transition-state theory on optB88-vdW//r2SCAN+rVV10 (no better than guessing on published processes) run on adsorbate-free TiN(100) paired with non-crystalline SiO2 bearing 4.1 OH per square nanometre, initial uptake of isopropoxodimethylaluminium with no inhibitor, p_precursor = 10 Pa (remark: r2SCAN+rVV10 missed its lab check on sticking probabilities; first steps on ideal surfaces, not a film's selectivity; one patch of a glass that a learned potential made; the reference surface relaxed to a lower form; the slab has a lower form; this approach missed its lab check on selectivity; uptake on SiO2 may be too high; uptake on TiN(100) may be too high) finished: log10 of the uptake rate on TiN(100) over that on SiO2 at 150 °C = 0.0, log10 of the uptake rate on TiN(100) over that on SiO2 at 250 °C = 0.0, log10 of the uptake rate on TiN(100) over that on SiO2 at 350 °C = 0.0